Calculated properties

According to r2SCAN+rVV10//rev-vdW-DF2, scission of Ti(C<sub>6</sub>H<sub>6</sub>)<sub>2</sub>* into Ti(C<sub>6</sub>H<sub>6</sub>)* and C<sub>6</sub>H<sub>6</sub>* on Si-terminated TiSi<sub>2</sub> (111) in the C54 structure, precovered with 3.9 N(CH<sub>3</sub>)<sub>2</sub> per nm² (cell cross-section 1.82 nm^2) (remark: the same calculation in rev-vdW-DF2 missed its lab check on clean surfaces' barriers; the barrier may be too high, as the path starts above the reactants' lowest state; the layer rearranges into a higher form than its reference, and a lower one may exist; the search may have missed a lower arrangement of the layer; DFT didn't follow the whole path) has an activation energy (E<sub>a</sub>) relative to the adsorbed reactant state of 2.04 eV and an E<sub>TS</sub> relative to the gas-phase reactant of 1.45 eV.

According to r2SCAN + transition-state theory, interstitial H in amorphous In-Ga-Zn oxide (In:Ga:Zn = 2:2:1) (168-atom sample no. 7) (remark: a learned potential made the glass; not checked against measurements) has a proton/deuteron diffusivity ratio (100 °C) of 1.6, a proton/deuteron diffusivity ratio (200 °C) of 1.5, a proton/deuteron diffusivity ratio (300 °C) of 1.5 and a proton/deuteron diffusivity ratio (400 °C) of 1.4.

According to r2SCAN+rVV10, antipolar orthorhombic (Pbca) HfO<sub>2</sub> doped with 6.25 cat.% Gd, charge-compensated by oxygen vacancies on 1.56% of the O sites (epitaxially strained to the (111) plane of the polar phase at 0% biaxial strain, in its own lowest-energy orientation, single Hf<sub>30</sub>Gd<sub>2</sub>O<sub>63</sub> SQS) (remark: not checked against measurements) has a pseudocubic short-axis length of 5.043 Å, a pseudocubic lattice parameter b<sub>pc</sub>, with a<sub>pc</sub> ≤ b<sub>pc</sub> ≤ c<sub>pc</sub> of 5.075 Å and a longest pseudocubic lattice parameter of 5.231 Å.

At the optB88-vdW//rev-vdW-DF2 level, AlI<sub>3</sub> adsorbed on the Al-terminated (110) face of Al<sub>3</sub>Ti after preadsorption of 3.6 CH<sub>3</sub>CH(CH<sub>3</sub>)O species per nm² (cell cross-section 1.4 nm^2) (remark: the same calculation in rev-vdW-DF2 missed its lab check on clean surfaces; the layer rearranges into a higher form than its reference, and a lower one may exist; an adsorbed state may be short-lived; it may split as it lands) shows an adsorption energy E<sub>ads</sub> (negative = bound) of -1.07 eV and a change in adsorbate binding energy from the clean surface (positive = weakened, negative = strengthened) of 1.30 eV.